First-principles data

Task: estimate the r2SCAN+rVV10 result for MoO2Cl2 adsorbed on a full inhibitor layer of HCOOH (bound by HCOOH → CHO2* + ½ H2; 5.6 per nm²), less one molecule per cell, on TiN (100), bare (1.78 nm² cell).
Answer: nearest-neighbor distance from the molecule's O to surface Ti 1.92 Å, z(Mo, precursor) − z(top heavy atom, undisturbed layer) 0.5 Å and adsorbate net charge from Bader analysis -1.08 e